rutile O2Ta (P42/mnm), (101)-oriented surface | r²SCAN | work function φ: 3.39 eV
Ti15MoS32 (R-3m) | r²SCAN | mass density: 3.23 g/cc | signed distance to the hull of all other phases (positive above): 41 meV/atom | cohesive energy Ec: 4.97 eV per atom
Ni2SbTe (P-6m2) | r²SCAN | magnetic moment per atom: 0.00 μB per atom
S4SnTl2Zn (I-42m) | r²SCAN+rVV10 | magnetic moment per atom: 0.00 μB per atom
Co2P5O16 (P2/c) | r²SCAN | elongation of the Wulff shape: 1.05 | flatness of the equilibrium crystal shape: 1.2 | relative area of the most exposed facet family in the Wulff construction: 35 % | average surface energy γ_avg of the Wulff particle: 0.913 J/m2 | ΔEf (5 nm particle): -1.884 eV per atom | sphericity of the Wulff shape: 0.89
CrO5Pb2 (C2/m), (310)-oriented surface, no spin | r²SCAN | surface energy: 0.34 J/m2
double perovskite Ca2InO6Ta, (001)-oriented surface | r²SCAN | surface energy: 1.32 J/m2
Al2Si2Sr3 (Immm) | r²SCAN | calculated band gap: 0.00 eV